Within a mean-field microkinetic model on optB88-vdW//rev-vdW-DF2 (worse than guessing on published processes), thermal ALD of Cu on Cu(111) from Cu(P(CH3)3)Cp, then chd (doses: 10 Pa for 2 s then 100 Pa for 10 s, with 5 s purges, chd: 1,3-cyclohexadiene) (remark: this model missed its lab check; the precursor already loosens a ligand as it lands; the model has no sink for the precursor's carbon, so any that stays limits growth; no growth of Cu; that may be false, as this functional puts deposition too far uphill) is found to have a net Cu growth per cycle (100 °C) of 0.00 atoms/nm² and a net Cu growth per cycle (200 °C) of 0.00 atoms/nm².